Calculated properties

Calculations on MgZn3O4 (Cm) (Cm order) with rigid-ion Morse (force field) yield an energy relative to the Pm order with 38% unlike pairs of 0.117 meV/atom. Calculations on Al<sub>3</sub>GaN<sub>4</sub> (No. 8) (ordered, space group P3m1) with PET-OMat-S (machine-learned potential) yield an energy relative to the Pm order with 38% unlike pairs of 1.684 meV/atom.